Within DFT-PBEsol, Li2HfZn2In (No. 139) (remark: doubtful) is found to have a ΔH_mix relative to Li2HfZn3 (P4/mmm) and Li2HfIn3 (P4/mmm) of 4.310 meV/atom.